Crystal; Symmetry; Functional; Volume [Å³ per atom]
KAuC2; P4/mmm; TM; 22.7